Simulation summary

The (10$\bar{1}$0) face of Zr$_5$Sn$_3$Si [No. 193] was studied in DFT (r2SCAN), where its WF equals 4.3 eV.
Ba$_3$MgSb$_2$O$_9$ [No. 194] was studied in DFT (r2SCAN), where its elastic shear modulus equals 58 GPa and its Young's modulus equals 147 GPa.
The (01-11) surface of Hf2(CN2)N2 [P-3m1] was studied in r2SCAN+rVV10, where its VBM depth below vacuum equals 5.8 eV.
InTeS [P21/c] was studied in evGW0 from r2SCAN, where its evGW0 direct band gap equals 1.30 eV.
Within DFT (r2SCAN), NaInO [No. 12] is found to have a volume per atom of 17 Å³ per atom.
The (111) face of LaAu$_3$In$_4$ [No. 123] was studied in DFT (r2SCAN), where its surface energy γ equals 0.8 J/m^2.
Co$_2$Al$_3$ [No. 139] was studied in DFT (r2SCAN), where its density ρ equals 5.42 g/cc, its ΔE vs. competing phases equals 19 meV/atom, its E$_{coh}$ per atom equals 4.50 eV/atom and its Fermi-level density of states equals 0.24 per eV per atom.
Mg$_2$Ga$_2$Se$_5$ [No. 164] was studied in the RPA on the volume (on r2SCAN's orbitals), where its V$_{RPA}$ equals 23.27 Å³ per atom.
Within DFT (r2SCAN), GeSi$_2$Se$_6$ [No. 15] is found to have a clamped-ion permittivity ε$_∞$ computed with the r2SCAN functional of 6.45.
Within DFT (r2SCAN), BaW$_2$O$_6$ [No. 12] is found to have an enthalpy of formation of -2.5 eV/atom.
Within PBEsol+DMFT at 600 K with a fixed double counting, paramagnetic, Hf$_6$Co$_8$Be$_{15}$ [No. 225] is found to have a computed paramagnetic-phase band gap from dynamical mean-field theory of 0.0 eV, a DMFT mass enhancement 1/Z of 1.19, a DMFT-calculated electronic heat capacity coefficient per f.u. of 54.9 mJ/(mol K²), an instantaneous local moment (DFT+DMFT) of 1.364 μ_B and a long-lived local magnetic moment (DMFT) of 0.17 μ_B.
Within derived from diffusion Monte Carlo on cohesion (with LDA's fixed nodes) and from the RPA on formation and cohesion (on r2SCAN's orbitals), Sr3B2S6 [C2/c] is found to have a RPA underestimation of the cohesive energy of 0.22 eV/atom.